Computed values

| crystal | method | d(Rh)_min at the bottom of the step [angstrom] | Bader atomic charge at the step foot [e] | magnitude of the Hirshfeld spin moment at the step's foot [Bohr magnetons] |
|---|---|---|---|---|
| a single Hf adatom at an A step (with a square microfacet) of Rh(111) | DFT (PBEsol) | 2.51 | 1.40 | 0.00 |